When Co3In6Te (100) [I4/mmm, #139] is calculated with DFT-r2SCAN, the surface energy σ is 0.60 J/m². We ran r²SCAN+rVV10, averaged at 300 K on O6SbTiY [P312, #149] and found that its average hole effective mass is 4.47 m0. When SeTeTlY [P63mc, #186] is calculated with r²SCAN+rVV10, the formation energy per atom is -1.41 eV per atom. We ran DFT-r2SCAN on the C(i) defect in Er3Pt4 [R-3, #148] (remark: 4f moments left out) and found that its binding energy of a single interstitial C atom is -1.75 eV, its volume change on inserting one C atom is 8.5 Å³ and its change in the cell's net magnetic moment due to a single carbon interstitial is 0.00 Bohr magnetons. When ordered CdTe0.5Se0.25S0.25 [I-42m, #121] is calculated with DFT-HSE06, the computed band gap is 1.38 eV. When Ba8NiTa16O24(PO3)(PO4)15 [R3] is calculated with DFT-r2SCAN, the ρ_calc is 5.57 g/cm3, the ΔE vs. competing phases is 31 meV per atom and the cohesive energy is 6.42 eV per atom. When LaCeO2 [P-6m2] is calculated with DFT-r2SCAN, the net magnetic moment μ is 0.55 μB per atom. We ran DFT-r2SCAN on BCo6P3Pt18 [Pmmm, #47] and found that its incompressibility is 231 GPa. We ran DFT-r2SCAN on the H(i) defect in AcGaNi [P4/nmm, #129] and found that its change in the cell's net magnetic moment due to a single hydrogen interstitial is 0.00 Bohr magnetons. We ran the study of adsorption in BEEF-vdW (on RPBE's structures) on the (010) surface of Ag3Po [Pmmn] (slab: large) and found that its BEEF-vdW error estimate for E_ads(S) is 0.17 eV. When Lu2NaSe3 (0001) [P63/mmc, #194] is calculated with DFT-r2SCAN, the work function Φ is 1.51 eV. When GaO6SbSn [Cmmm, #65] is calculated with DFT-HSE06, the computed band gap is 2.99 eV.